Crystal	Space group	Case	Theory	Remark	Result
trigonal RuCuAg	P3m1, No. 156	-	GGA-PBEsol	doubtful	resistivity at 300 K 21.5 μΩ cm
cubic Pb3MgSe4	Pm-3m, No. 221	-	revPBE	-	density of states within about 0.4 eV of the Fermi level 0.036 states/eV per atom
tetragonal NiLiH2	P4/mmm, No. 123	-	r²SCAN	-	density of states within about 0.4 eV of the Fermi level 0.203 states/eV per atom
WC-type NbN	P-6m2, No. 187	(11-20) plane strained biaxially by +2%, remaining dimensions unchanged	GGA-PBEsol	-	mean distance to the nearest neighbour 2.242 Å; shortest distance from N to its first shell of neighbours 2.242 Å; longest distance from N to its first shell of neighbours 2.258 Å
GaAlN2	P4/mmm	-3% uniaxial strain along [001]	GGA-PBEsol	-	lattice constant a 2.957 Å; lattice constant c 4.019 Å; density 5.895 g/cm³; mean distance to the nearest neighbour 2.009 Å; shortest distance from Al to its first shell of neighbours 2.009 Å; longest distance from Al to its first shell of neighbours 2.091 Å
Zr2TiC3	P-3m1	-	PET-OMat-S (machine-learned potential)	-	volume 12.1 Å³/atom
CdZn2Te3	I-4m2	-	vdW-DF-C09	-	volume 31.0 Å³/atom
trigonal AlInP2	P3m1, No. 156	-4.5% (0001) biaxial strain	GGA-PBEsol	-	bulk modulus 97 GPa